When MoSe2 monolayer covered by rhombohedral Ga2O3(0001) is calculated with r2SCAN+rVV10 (remark: this method missed its lab check), the film material's bulk k-value (static, out-of-plane) is 17.9 and the bulk high-frequency dielectric constant of the film material along the film normal is 3.95.
We ran r2SCAN+rVV10 on cubic SrO(100) covered by tetragonal InGaP2(001) [zincblende (100)] and found that its work of separation per unit area is 0.88 J m-2, its minimum interfacial distance is 1.91 Å and its interface dipole is 2.70 eV.
We ran DFT (r2SCAN) on Bi_Si substitutional defect at the interface of beta-Si3N4 on Si(111) (at a coverage of 1.95 × 10¹⁴ atoms cm⁻²) (remark: a nearly equal site gives another shift; an idealized interface; this method failed its lab check) and found that its relative energy E_rel on an interior Si lattice site (main interface site taken as zero) is 0.69 eV, its energy change on moving the solute from the main interface site to a substitutional site in the 6th Si atomic layer is 0.63 eV, its energy at the substitutional site in the third Si atomic layer relative to the main interface site is 0.09 eV, its E(Si site, 2nd atomic layer of Si) − E(main interface site) is 0.59 eV, its energy difference ΔE for Si-site substitution in the first Si atomic layer, measured from the main interface site is 0.00 eV and its ΔE(X_Si, bulk β-Si3N4), referenced to the main interface site is 6.76 eV.
We ran HSE06 + SOC on the In0.5625Al0.4375As0.6875Sb0.3125/GaSb heterojunction (substrate: GaSb(110)) and found that its Ec(GaSb) - Ec(In0.5625Al0.4375As0.6875Sb0.3125) is 0.355 eV, its Ev(In0.5625Al0.4375As0.6875Sb0.3125) - Ev(GaSb) is -0.544 eV, its calculated band gap Eg of In0.5625Al0.4375As0.6875Sb0.3125 is 0.782 eV and its calculated band gap Eg of GaSb is 0.593 eV.
We ran DFT (r2SCAN) on Y3Ge5 on AlGaAs2(001) and found that its interface energy per unit area is -0.15 J m-2.
When the BaZr0.25Sn0.75O3/PbZrO3 heterojunction (substrate: Ba0.5Sr0.5HfO3(001)) is calculated with a dielectric-dependent hybrid + SOC, the Ev(BaZr0.25Sn0.75O3) - Ev(PbZrO3) is -1.244 eV, the calculated band gap Eg of BaZr0.25Sn0.75O3 is 4.709 eV and the calculated band gap Eg of PbZrO3 is 3.505 eV.
We ran r2SCAN+rVV10 on tetragonal SrS2(100) covered by tetragonal CdAs2(100) and found that its work of separation per unit area is 0.79 J m-2, its minimum interfacial distance is 2.24 Å and its interface dipole is 0.25 eV.
We ran r2SCAN+rVV10 on trigonal HfS2(0001) covered by cubic Mo(110) and found that its minimum interfacial distance is 2.39 Å and its interface dipole is -0.50 eV.
We ran DFT (r2SCAN) on a crystalline Ir3Pt/a-ZrO2 gate stack, with 4.5 interfacial O atoms per nm² (remark: a learned potential made the glass; this method failed its lab check) and found that its metal gate effective work function is 5.746 eV.
We ran DFT (r2SCAN) on crystalline Mo3WC4 on amorphous ZrO2 with 7 O/nm² between them (remark: a learned potential made the glass; this method failed its lab check) and found that its metal gate effective work function is 4.436 eV.
We ran r2SCAN with HSE06 band edges on a Ti3Si/a-HfSiO4 gate stack (remark: a learned potential made the glass; doubtful) and found that its p-type Schottky barrier height is 4.782 eV.
When the MgSe0.8125Te0.1875/GaSb heterojunction (substrate: GaSb(110)) is calculated with HSE06 + SOC (remark: this method failed a lab check: barrier for electrons), the Ec(GaSb) - Ec(MgSe0.8125Te0.1875) is -0.231 eV.
When LaPt2/AlGaN2(0001) is calculated with DFT (r2SCAN), the interface energy per unit area is 1.28 J m-2.
We ran r2SCAN+rVV10 with HSE06 band edges on R-3m AgInO2(01-12) on Pnma GeS(100) and found that its Ev(AgInO2) - Ev(GeS) is -1.23 eV and its Ec(AgInO2) - Ec(GeS) is -1.31 eV.
We ran r2SCAN+rVV10 on tetragonal Zr3GeO8(001) covered by cubic LaSn3(100) (remark: this method failed a lab check: work of separation) and found that its work of separation per unit area is 1.35 J m-2.
We ran r2SCAN+rVV10 with HSE06 band edges on a film of tetragonal CuAlSe2(110) on rhombohedral BiAlO3(11-20) and found that its Ev(CuAlSe2) - Ev(BiAlO3) is 2.54 eV.